substitutional Hf replacing one N atom in the outermost plane of the N-terminated ε-TaN(10-11) surface, Hf displaced from the lattice site after relaxation by rev-vdW-DF2 → signed vertical distance of Hf above the clean slab's top atoms 0.92 Å, shift of Hf from its lattice site 1.57 Å, d_min(Hf–N) 2.14 Å, d_min(Hf–Ta) 2.73 Å, AIM atomic charge q_Hf 0.57 e, maximum host-atom displacement 0.17 Å